Computed values

amorphous H12Si108 (a-Si:H, 10 at.% H), reaction Si-H + H2 → Si-H + H2 of one molecule with one Si-H bond, at one 1.5 Å bond picked for a low transition state, with the attacked Si bonded to 1 H and 3 Si, and the leaving H to 1 Si
functional: PBE0-D3(BJ) on r2SCAN+rVV10 geometries
remark: the same calculation in r2SCAN+rVV10 missed its lab check on reaction energies; a learned potential made the glass; some cells of the glass have a lower form; an exchange, so it measures only a rearrangement of the glass
reaction energy (from the free gas and the empty glass, with the by-product removed to the gas, negative if favourable): 0.00 eV

the reaction Hf(N(CH3)2)2* + H* → Hf(N(CH3)2)* + HN(CH3)2* on Si-terminated HfSi(210) (axes b < c < a)
functional: optB88-vdW//rev-vdW-DF2
remark: this method puts whole depositions too far uphill
reaction energy (each species adsorbed separately): 0.67 eV

reaction Al(N(CH3)2)(EtCp)* → Al(N(CH3)2)* + (EtCp)* on Al/Ir-terminated IrAl(110)
functional: rev-vdW-DF2
remark: this method puts whole depositions too far uphill
reaction energy (each species adsorbed separately): -0.07 eV

silicon (100) surface in the 2×1 reconstruction with one chlorine atom at each end of every dimer, etch step (*Si)2(*SiCl)Si• + XeF2(g) → (*Si)2(*SiCl)SiF + XeF(g) (the dangling bond taking F from XeF2), lateral cell size: 1.18 nm²
functional: HSE06-D3(BJ)//r2SCAN+rVV10
remark: not checked against measurements
reaction energy (from the separated reactants to the separated products): -3.21 eV
reaction energy (from the separated reactants to the adsorbed products, before desorption): -3.42 eV
desorption energy of the gaseous product: 0.21 eV